Simulation summary

Mg8Ni15CrO24 in Cmm2 | r2SCAN+U | formation energy -1.86 eV per atom
SrSnGe in P3m1 | r2SCAN+rVV10 | formation energy -0.61 eV per atom
orthorhombic palladium monogermanide | r2SCAN | formation energy -0.42 eV per atom
CaIn2Pb4 in P-1 | r2SCAN | formation energy -0.18 eV per atom
Mg3Co4Al8 in Fm-3m | r2SCAN | formation energy -0.23 eV per atom
Tl2PuO4 in Pbam | r2SCAN | formation energy -1.89 eV per atom
Ca20Si8O33(CO3)3 in P1 | r2SCAN | formation energy -3.10 eV per atom
LiTaTeO6 in R3 | r2SCAN | formation energy -2.08 eV per atom
GaSnI3 in R-3 | r2SCAN+rVV10 | formation energy -0.39 eV per atom
Ta4VO5(AsO4)5 in P4/n | r2SCAN+D4 | formation energy -2.18 eV per atom
zinc oxide (ZnO) in F-43m | HSE06 | formation energy -1.53 eV per atom [observed: ZnO (wurtzite, P63mc): formation enthalpy = -83.17 kcal/mol]
Co5Ga in C2/m | r2SCAN | formation energy -0.02 eV per atom
C40 tantalum disilicide in P6222 | r2SCAN+rVV10 | formation energy -0.49 eV per atom [observed: formation enthalpy = -28 kcal/mol (298 K)]
AlTi3SiN6 in P21/m | r2SCAN | formation energy -1.56 eV per atom
LiZrIrSi in F-43m | PBEsol | formation energy -0.84 eV per atom
BaLa2ZnTe5 in I4/mcm | r2SCAN+rVV10 | formation energy -1.60 eV per atom
TaNb11Si11B in Cm | r2SCAN | formation energy -0.59 eV per atom
HgBeF4 in I41/amd | r2SCAN | formation energy -2.54 eV per atom
CaTb3Y12N16 in Im-3m | r2SCAN | formation energy -1.87 eV per atom
Bi2CoIrSe2 in P212121 | r2SCAN+rVV10 | formation energy -0.24 eV per atom
Lu2WO6 in P2/c | r2SCAN+U | formation energy -3.28 eV per atom
monoclinic zinc molybdate | r2SCAN+U+rVV10 | formation energy -1.90 eV per atom [observed: ZnMoO4 (P-1): formation enthalpy = -1139.7 kJ/mol]
Pd3Au8In in P3m1 | r2SCAN | formation energy -0.14 eV per atom
sodium digermanate (Na2Ge2O5) in P21/c | r2SCAN | formation energy -1.90 eV per atom